Calculated properties

TaNbN (P4/nmm), uniaxial strain ε = +1.6% along [110] by PBEsol => unit-cell parameter a 3.143 Å, c 7.870 Å, ρ$_{calc}$ 12.30 g/cm3, average nearest-neighbor distance ⟨d$_{NN}$⟩ 2.194 Å, shortest N nearest-neighbour distance 2.194 Å, longest N–X distance (X = first-shell neighbor) 2.261 Å
ZnS (zinc sulfide) (P6$_{3}$mc), P63mc before relaxation by HSE06@PBE => theoretical minimum vertical band gap 3.412 eV; vs observed: ZnS (zincblende, F-43m): band gap = 3.54 eV (300 K, direct)
NbCl$_{2}$Br$_{2}$ (Cm) by PBE+D3(BJ) (remark: without LO-TO splitting) => ω$_{max}$(Γ) 367 1/cm
MgZr$_{2}$P$_{3}$Cl (P4/mmm) by PBEsol (remark: without LO-TO splitting) => ω$_{max}$(Γ) 352 1/cm
B1 rubidium chloride by r²SCAN => melting temperature 895.3 K; vs observed: melting point = 718 °C (cubic)
Ti8Si7Ge (P2/m), +1.2% uniaxial strain along [100] by PBE => longest Si–X distance (X = first-shell neighbor) 2.976 Å, avg. transverse strain ε$_{T}$ -0.324 %
Sn$_{2}$SeH$_{2}$ (C2/m) by rev-vdW-DF2 => theoretical band gap E$_{g}$ 0.49 eV
ordered GaP$_{0.25}$As$_{0.75}$ (Cm) by PBE => conduction-band effective mass 0.03 m₀; vs observed: GaP0.25As0.75 (alloy, F-43m): electron mass = 0.15 m_e (5.7e+18 carriers per cm³, 300 K, n-type, reflectivity and Faraday rotation)
Sn4SiGe3 (P3m1) by GFN1-xTB (tight binding) => atomic volume 28.3 A^3/atom
ScGaO3 (R3c), -3% uniaxial strain along [0001], other dimensions held by GW (G0W0@PBE) => theoretical minimum vertical band gap 5.890 eV
TaVSe$_{5}$ (I4mm) by LDA => DOS within ~0.2 eV of E$_{F}$ 0.666 states/eV per atom
Cu2SnS3 (Cc) by HSE03 => theoretical band gap E$_{g}$ 0.37 eV
Au2S (Pn-3m), at 3 GPa by HSE06 => theoretical band gap E$_{g}$ 2.75 eV
Zn$_{3}$InAlO$_{6}$ (R3m), +2% uniaxial deformation along [0001], cell otherwise fixed by PET-MAD-S 1.6 (machine-learned potential) => lowest optical-branch frequency at the BZ center (negative for an imaginary mode) 56.81 1/cm
BaPbSn2O6 (Amm2), -1.6% biaxial strain in the (001) plane by rev-vdW-DF2 => atomic volume 13.9 A^3/atom
anatase (titanium dioxide), -0.8% biaxial strain parallel to (100) by LDA+U => conduction-band effective mass 0.60 m₀; vs observed: unstrained TiO2 (anatase, I41/amd): electron mass = 1 m_e (approximate)